When electrons as charge carriers in AlGa3P4 in I-42m, tetragonal is calculated with HSE06 + spin-orbit coupling, the highest power factor normalised by the relaxation time at 300 K is 13 ×10¹⁰ W/(m K² s), the highest power factor normalised by the relaxation time at 600 K is 37 ×10¹⁰ W/(m K² s) and the highest power factor normalised by the relaxation time at 900 K is 79 ×10¹⁰ W/(m K² s).

We ran HSE06 + spin-orbit coupling on electrons as charge carriers in 4H-AlN and found that its highest power factor normalised by the relaxation time at 300 K is 8.2 ×10¹⁰ W/(m K² s), its highest power factor normalised by the relaxation time at 600 K is 23 ×10¹⁰ W/(m K² s) and its highest power factor normalised by the relaxation time at 900 K is 48 ×10¹⁰ W/(m K² s).

We ran r²SCAN + spin-orbit coupling on mobile holes (h⁺) in SnSr2SbP in P21/m, monoclinic (remark: The undoped crystal's own electrons and holes change the coefficient by 10 μV/K or more up to 10¹⁸ per cm³ at 600 K and up to 10¹⁹ at 900 K, and the second set's often at heavier doping and lower temperature too. Those values, of which some even have their sign reversed, hang on the gap, and on giving electrons and holes the same relaxation time. r2SCAN usually makes a gap too narrow. HSE06 gives these bands a gap of 0.83 eV) and found that its highest power factor normalised by the relaxation time at 300 K is 9.0 ×10¹⁰ W/(m K² s), its highest power factor normalised by the relaxation time at 600 K is 16 ×10¹⁰ W/(m K² s) and its highest power factor normalised by the relaxation time at 900 K is 20 ×10¹⁰ W/(m K² s).

We ran HSE06 + spin-orbit coupling on electrons in cubic K2SiF6 in Fm-3m and found that its highest power factor normalised by the relaxation time at 300 K is 3.1 ×10¹⁰ W/(m K² s), its highest power factor normalised by the relaxation time at 600 K is 8.8 ×10¹⁰ W/(m K² s) and its highest power factor normalised by the relaxation time at 900 K is 16 ×10¹⁰ W/(m K² s).

When mobile holes (h⁺) in PN2H in P212121, orthorhombic is calculated with HSE06 + spin-orbit coupling, the highest power factor normalised by the relaxation time at 300 K is 5.0 ×10¹⁰ W/(m K² s), the highest power factor normalised by the relaxation time at 600 K is 13 ×10¹⁰ W/(m K² s) and the highest power factor normalised by the relaxation time at 900 K is 22 ×10¹⁰ W/(m K² s).

When mobile holes (h⁺) in PdSr2F6 in Cmce, orthorhombic is calculated with HSE06 + spin-orbit coupling (remark: The holes are so heavy that they may hop rather than move in bands, which the calculation assumes), the highest power factor normalised by the relaxation time at 300 K is 2.2 ×10¹⁰ W/(m K² s), the highest power factor normalised by the relaxation time at 600 K is 1.2 ×10¹⁰ W/(m K² s) and the highest power factor normalised by the relaxation time at 900 K is 0.86 ×10¹⁰ W/(m K² s).

We ran r²SCAN + spin-orbit coupling on mobile holes (h⁺) in SnNa4S4 in P-421c, tetragonal and found that its highest power factor normalised by the relaxation time at 300 K is 9.9 ×10¹⁰ W/(m K² s), its highest power factor normalised by the relaxation time at 600 K is 21 ×10¹⁰ W/(m K² s) and its highest power factor normalised by the relaxation time at 900 K is 27 ×10¹⁰ W/(m K² s).

We ran HSE06 + spin-orbit coupling on holes in Cu2Ga2SeS3 in C2 and found that its highest power factor normalised by the relaxation time at 300 K is 14 ×10¹⁰ W/(m K² s), its highest power factor normalised by the relaxation time at 600 K is 45 ×10¹⁰ W/(m K² s) and its highest power factor normalised by the relaxation time at 900 K is 73 ×10¹⁰ W/(m K² s).